According to r2SCAN+rVV10, a (110) superlattice of rock-salt MgO and BeO (2 and 1 cation planes in turn, stress-free) (remark: not checked against measurements) has a total energy referenced to 0.667 NaCl-type MgO plus 0.333 wurtzite-type BeO of 310.0 meV per formula unit.